Calculations on substitutional carbon on the nitrogen site in zinc tantalum nitride ZnTa2N4 (#227) (on 1 of 32 sublattice sites) with r²SCAN yield a unit-cell edge length a of 8.749 Å, a mean dopant-site bond length (CN = 4) of 2.104 Å and a volume change per atom of 0.716 %. Calculations on the lanthanum indium chloride La4InCl5 (#2) with r²SCAN yield a unit-cell edge length a of 4.079 Å, a unit cell dimension b of 9.049 Å and a cell parameter along the c axis of 9.398 Å.